Computed values

optB86b-vdW gives tetragonal caesium superoxide(100) surface (space group I4/mmm) (6.7 Å slab) a work function φ of 3.85 eV.

r2SCAN predicts that the (010) surface of GeSn2N4 (space group P21/m) (5.0 Å film) has an avg. NN distance r$_{NN}$ of 1.895 Å, a separation of the film's two opposite outermost atomic planes of 4.196 Å and a shortest interatomic distance of 1.723 Å.

LDA predicts that a two-dimensional (2D) nanosheet of iron diiodide (space group P$\bar{3}$m1) (1 layer thick) has a work function φ of 5.14 eV.

HSE06 predicts that a sheet of AgP2BiSe6 (remark: doubtful) has an E$_{vac}$ − E$_{VBM}$ of 6.44 eV.

PW91 predicts that a two-dimensional (2D) nanosheet of Zr$_2$HfS$_6$ has a calculated bandgap of 1.16 eV.

LAK gives SnHfO$_4$(110) surface (space group I4$_1$md) (9.6 Å slab) an E$_{vac}$ − E$_{VBM}$ of 8.24 eV.

PBE predicts that the (10-10) surface of InGaS3 (space group R32) (3.7 Å film) has an electron affinity (EA) of 4.38 eV.

r2SCAN gives Sn$_2$Pt$_3$PdTi$_4$Si$_2$ (space group Cmm2) an electron effective mass m* of 1.84 m0.

HSE06@PBE predicts that matlockite-type SrFBr(100) surface (space group P4/nmm) (8.4 Å slab) has an E$_{vac}$ − E$_{VBM}$ of 6.82 eV.

PBEsol gives Hf5ZrN6 (space group P-6m2) (remark: doubtful: it includes the strain energy of another functional's geometry) a formation energy from the elements of -1.87 eV/atom.

PBE gives ordered In$_{0.5}$Al$_{0.5}$N (space group Pmn2$_1$) a V/N of 13.1 Å³/atom.

SevenNet-0 (machine-learned potential) gives Sc$_2$Sb$_2$Se$_3$Te$_3$ (space group Pm) a B$_0$ of 12 GPa.

PBE gives Sn$_2$ZrHfBa$_4$O$_{12}$ (space group I4/mmm) an electron effective mass m* of 0.29 m0.

PBE predicts that Zr2SnGeSi2N8 (space group Pm) has a V/N of 13.9 Å³/atom.

PBE gives SiGe (space group Pmma) an a of 3.963 Å, a lattice parameter b of 3.973 Å, a c of 5.609 Å, a density of 3.787 g cm⁻³, an avg. NN distance r$_{NN}$ of 2.410 Å and a smallest separation between two non-hydrogen atoms of 2.389 Å.

PET-OMat-S (machine-learned potential) gives AlWRu (space group P3m1) a V/N of 15.1 Å³/atom.

PBEsol gives the (110) surface of AgCdSb (space group F-43m) (9.3 Å film) an average DOS within approximately ±0.2 eV of the Fermi level of 0.298 states/eV per atom.

r2SCAN gives the (110) surface of ZrTi2N2O (space group I4mm) (4.4 Å film) an E$_{surf}$ of 1.27 J/m2.

PBE0 predicts that $\mathrm{As_{N}}$ (site 1 of 6) in AlIn$_5$N$_6$ (space group P3m1) (1 out of 18) has a calculated largest gap near E$_F$ of 1.225 eV and a calculated highest occupied to lowest unoccupied eigenvalue gap of 1.225 eV.

PBEsol gives a (100)-oriented film of ordered Zr$_{0.5}$Ti$_{0.5}$O$_2$ (around 8 angstroms thick, outermost oxygen swapped out for sulfur) an E$_{vac}$ − E$_{VBM}$ of 7.31 eV.

HSE06@PBE predicts that the (001) surface of reidite (ZrSiO4) (space group I41/a) (7.8 Å film) has an electron affinity (EA) of 2.45 eV.

HSE06 gives $\mathrm{Sb_{Te}}$ (next to 4 Cd) in Cd$_2$MgTe$_3$ (space group P3m1) (1 out of 12) a calculated highest occupied to lowest unoccupied eigenvalue gap of 0.000 eV.

PBEsol predicts that a (11$\bar{2}$0)-oriented film of cadmium germanium nitride (about 8 Å thick, orientation given in the ordered crystal's axes, with lead in place of the outermost cadmium) has an avg. NN distance r$_{NN}$ of 1.927 Å, a vertical distance between the top and bottom atoms of 7.734 Å and a d$_{NN}$ between a substituted site and the rest of the film of 2.285 Å.

PBE gives K$_2$HCl (space group R$\bar{3}$m) a V/N of 27.7 Å³/atom.

LDA gives a neutral Mo vacancy (next to 3 Se and 3 Te) in Mo2SSe2Te (space group P3m1) (under +1.6% of biaxial strain in the (0001) plane, 24-atom cell, from the pure elements) (remark: doubtful: it includes the strain energy of another functional's geometry) an energy of formation of 3.80 eV.

PBE predicts that TaGeSi(0001) surface (space group P3$_2$12) (11.1 Å slab) has a work function φ of 4.49 eV.

PBE predicts that Al$_2$CaGe$_2$(10$\bar{1}$1) surface (space group P$\bar{3}$m1) (6.5 Å slab) has an avg. NN distance r$_{NN}$ of 2.603 Å, a separation of the film's two opposite outermost atomic planes of 6.272 Å and a shortest interatomic distance of 2.453 Å.

PBEsol predicts that neutral $\mathrm{N_{i}}$ in GaInScN$_3$ (space group Imm2) (biaxially strained by -2.4% in the (001) plane (tetragonal {001}), cell of 30 atoms, relative to the elemental phases) has an energy of formation of 1.95 eV.

PBEsol gives a (110)-oriented film of Ni$_2$Fe$_3$ (≈8-Å-thick layer, film plane {321} in the underlying cubic frame, outermost Fe exchanged for Mn) a work function φ of 4.34 eV.

r2SCAN gives Al$_2$NiCu$_5$ (space group Pn$\bar{3}$m) a formation energy from the elements of -0.23 eV/atom.

PBE predicts that L12 Pd$_3$Ti(111) surface (6.7 Å slab) has a work function φ of 4.89 eV.

RPBE gives ZnFe$_5$O$_8$ (space group F$\bar{4}$3m) (remark: not the ground state) a net magnetization of 0.57 μB/atom. Measurements on Zn0.5Fe2.5O4 (alloy, spinel, Fd-3m) find a saturation moment per atom of 0.829 μB.